Calculated properties

gaseous TiCl3(OCH2CF3) / PBE0-D3(BJ) / μ 2.61 D / energy of the highest occupied molecular orbital -9.31 eV / calculated HOMO-LUMO separation 6.11 eV / ZPE correction to the electronic energy 136.6 kJ/mol / S°_298 484 J/(mol K) / harmonic wavenumber of the most intense infrared absorption 1230 1/cm
gaseous GeMe3(OEt) / PBE0-D3(BJ) / μ 1.49 D / energy of the highest occupied molecular orbital -7.17 eV / calculated HOMO-LUMO separation 6.88 eV / ZPE correction to the electronic energy 472.5 kJ/mol / S°_298 449 J/(mol K) / harmonic wavenumber of the most intense infrared absorption 837 1/cm
gaseous Ru(C18H30)(cod) (C18H30 has SMILES CCc1c(CC)c(CC)c(CC)c(CC)c1CC), from the crystal with space group P-1, 2 formula units per primitive cell / rev-vdW-DF2 / μ 3.06 D / Ru-C bond length (avg.) 2.215 Å
an isolated pair of neutral Se and Ag atoms, lowest electronic state found, positive if the Ag end is positive / scalar-relativistic r2SCAN / permanent dipole moment (PDM) at R = 0.3 Å -1.90 D / permanent dipole moment (PDM) at R = 0.35 Å 1.06 D / permanent dipole moment (PDM) at R = 0.4 Å -1.82 D / permanent dipole moment (PDM) at R = 0.45 Å 3.79 D / permanent dipole moment (PDM) at R = 0.5 Å -2.26 D / permanent dipole moment (PDM) at R = 0.6 Å -3.40 D
Pt + Bi system (two neutral atoms in free space), most stable electronic state found, plus sign indicates excess positive charge on the Bi side / scalar-relativistic r2SCAN / permanent dipole moment (PDM) at R = 1 Å 2.36 D / permanent dipole moment (PDM) at R = 1.1 Å 1.95 D / permanent dipole moment (PDM) at R = 1.2 Å 1.55 D / permanent dipole moment (PDM) at R = 1.3 Å 1.54 D / permanent dipole moment (PDM) at R = 1.4 Å 1.34 D / permanent dipole moment (PDM) at R = 1.5 Å 0.63 D
gaseous CCl3I, name: trichloroiodomethane / ωB97M-V without VV10//ωB97X-D3(BJ) / dipole moment μ 0.47 D
gaseous IrH(SiHCl2)(EtCp) / ωB97X-D3(BJ) / μ 3.19 D
an isolated pair of neutral I and Lu atoms, lowest electronic state found, positive if the Lu end is positive / scalar-relativistic r2SCAN / permanent dipole moment (PDM) at R = 0.9 Å 3.15 D / permanent dipole moment (PDM) at R = 1 Å -0.60 D / permanent dipole moment (PDM) at R = 1.1 Å -0.28 D / permanent dipole moment (PDM) at R = 1.2 Å -1.09 D / permanent dipole moment (PDM) at R = 1.3 Å -0.70 D / permanent dipole moment (PDM) at R = 1.4 Å -0.50 D
gaseous YMeCl2 / PBE0-D3(BJ) / μ 1.31 D / energy of the highest occupied molecular orbital -7.36 eV / calculated HOMO-LUMO separation 4.89 eV / ZPE correction to the electronic energy 91.5 kJ/mol / S°_298 370 J/(mol K) / harmonic wavenumber of the most intense infrared absorption 357 1/cm
gaseous Al2(C8H20N3)H5 (C8H20N3 has SMILES CN(C)CC[N-]CCN(C)C), from the crystal with space group P212121, 4 formula units per primitive cell / rev-vdW-DF2 / μ 5.38 D / Al-N bond length (avg.) 2.104 Å
N + Pd system (two neutral atoms in free space), most stable electronic state found, plus sign indicates excess positive charge on the Pd side / scalar-relativistic r2SCAN / permanent dipole moment (PDM) at R = 1.6 Å 2.43 D
gaseous RuH(C6H6)I / ωB97X-D3(BJ) / μ 6.43 D
gaseous TaCl3(NMe2), name: trichloro(dimethylamido)tantalum / ωB97M-V without VV10//ωB97X-D3(BJ) / dipole moment μ 3.77 D
gaseous [LuCl3]2 / PBE0-D3(BJ) / μ 0.01 D / energy of the highest occupied molecular orbital -9.26 eV / calculated HOMO-LUMO separation 6.56 eV / ZPE correction to the electronic energy 18.0 kJ/mol / S°_298 519 J/(mol K) / harmonic wavenumber of the most intense infrared absorption 360 1/cm
gaseous [AlMe2(SH)]2 / PBE0-D3(BJ) / μ 1.45 D / energy of the highest occupied molecular orbital -7.73 eV / calculated HOMO-LUMO separation 7.09 eV / ZPE correction to the electronic energy 431.0 kJ/mol / S°_298 516 J/(mol K) / harmonic wavenumber of the most intense infrared absorption 716 1/cm
gaseous SnMeBr3, name: tribromo(methyl)tin / ωB97M-V without VV10//ωB97X-D3(BJ) / dipole moment μ 2.79 D
gaseous ZnEt(OMe), name: ethyl(methoxo)zinc / ωB97M-V without VV10//ωB97X-D3(BJ) / dipole moment μ 1.68 D
gaseous Pt(CO)4, name: tetracarbonylplatinum / ωB97M-V without VV10//ωB97X-D3(BJ) / dipole moment μ 0.00 D
gaseous ReBr6 / PBE0-D3(BJ) (remark: spin-orbit coupling is treated only roughly) / μ 0.00 D / energy of the highest occupied molecular orbital -7.90 eV / calculated HOMO-LUMO separation 1.95 eV / ZPE correction to the electronic energy 13.2 kJ/mol / S°_298 489 J/(mol K) / harmonic wavenumber of the most intense infrared absorption 247 1/cm
gaseous CH2CHOH / PBE0-D3(BJ) / molecular dipole moment 0.95 D / HOMO level -6.88 eV / calculated HOMO/LUMO gap, ΔE(H-L) 6.71 eV / zero-point correction 149.3 kJ/mol / absolute entropy at 298 K and standard pressure 255 J/(mol K)
gaseous Co(OAc)3 / PBE0-D3(BJ) / μ 0.16 D / energy of the highest occupied molecular orbital -8.15 eV / calculated HOMO-LUMO separation 6.23 eV / ZPE correction to the electronic energy 414.4 kJ/mol / S°_298 504 J/(mol K) / harmonic wavenumber of the most intense infrared absorption 1552 1/cm
gaseous TaCl(NMe2)4 / PBE0-D3(BJ) / μ 3.71 D / energy of the highest occupied molecular orbital -5.91 eV / calculated HOMO-LUMO separation 5.12 eV / ZPE correction to the electronic energy 863.6 kJ/mol / S°_298 648 J/(mol K) / harmonic wavenumber of the most intense infrared absorption 994 1/cm
gaseous CoCp(PH3), name: (cyclopentadienyl)(phosphine)cobalt / ωB97M-V without VV10//ωB97X-D3(BJ) / dipole moment μ 2.90 D
gaseous GaMe2F / PBE0-D3(BJ) / μ 2.90 D / energy of the highest occupied molecular orbital -8.04 eV / calculated HOMO-LUMO separation 7.39 eV / ZPE correction to the electronic energy 192.8 kJ/mol / S°_298 348 J/(mol K) / harmonic wavenumber of the most intense infrared absorption 641 1/cm
Fe + Au system (two neutral atoms in free space), most stable electronic state found, plus sign indicates excess positive charge on the Au side / scalar-relativistic r2SCAN / permanent dipole moment (PDM) at R = 0.35 Å 0.90 D / permanent dipole moment (PDM) at R = 0.4 Å 2.37 D / permanent dipole moment (PDM) at R = 0.45 Å 3.16 D / permanent dipole moment (PDM) at R = 0.5 Å 3.24 D / permanent dipole moment (PDM) at R = 0.6 Å -0.78 D / permanent dipole moment (PDM) at R = 0.7 Å 0.50 D
He + Se system (two neutral atoms in free space), most stable electronic state found, plus sign indicates excess positive charge on the Se side / scalar-relativistic r2SCAN / permanent dipole moment (PDM) at R = 0.07 Å -0.44 D / permanent dipole moment (PDM) at R = 0.1 Å -0.29 D / permanent dipole moment (PDM) at R = 0.125 Å -0.20 D / permanent dipole moment (PDM) at R = 0.15 Å -0.19 D / permanent dipole moment (PDM) at R = 0.2 Å -0.28 D / permanent dipole moment (PDM) at R = 0.25 Å -0.39 D
gaseous Mo(CH3)F5 / ωB97X-D3(BJ) / μ 2.47 D
Mg + Zr system (two neutral atoms in free space), most stable electronic state found, plus sign indicates excess positive charge on the Zr side / scalar-relativistic r2SCAN / permanent dipole moment (PDM) at R = 0.5 Å 4.65 D / permanent dipole moment (PDM) at R = 0.6 Å 3.40 D / permanent dipole moment (PDM) at R = 0.7 Å 3.60 D / permanent dipole moment (PDM) at R = 0.8 Å 3.37 D / permanent dipole moment (PDM) at R = 0.9 Å 3.00 D / permanent dipole moment (PDM) at R = 1 Å 2.97 D
an isolated pair of neutral La and Tl atoms, lowest electronic state found, positive if the Tl end is positive / scalar-relativistic r2SCAN / permanent dipole moment (PDM) at R = 0.9 Å 0.52 D / permanent dipole moment (PDM) at R = 1 Å -1.41 D / permanent dipole moment (PDM) at R = 1.1 Å -2.75 D / permanent dipole moment (PDM) at R = 1.2 Å -4.30 D / permanent dipole moment (PDM) at R = 1.3 Å -5.54 D / permanent dipole moment (PDM) at R = 1.4 Å -6.44 D
gaseous BiH2(OMe) / PBE0-D3(BJ) / μ 1.59 D / energy of the highest occupied molecular orbital -7.48 eV / calculated HOMO-LUMO separation 6.23 eV / ZPE correction to the electronic energy 141.2 kJ/mol / S°_298 318 J/(mol K) / harmonic wavenumber of the most intense infrared absorption 1783 1/cm
He + Ti system (two neutral atoms in free space), most stable electronic state found, plus sign indicates excess positive charge on the Ti side / scalar-relativistic r2SCAN / permanent dipole moment (PDM) at R = 0.6 Å 2.34 D / permanent dipole moment (PDM) at R = 0.7 Å 2.51 D / permanent dipole moment (PDM) at R = 0.8 Å 2.30 D / permanent dipole moment (PDM) at R = 0.9 Å 1.83 D / permanent dipole moment (PDM) at R = 1 Å 1.21 D / permanent dipole moment (PDM) at R = 1.1 Å 0.85 D
gaseous GeCl3(OMe), name: trichloro(methoxy)germane / ωB97M-V without VV10//ωB97X-D3(BJ) / dipole moment μ 1.62 D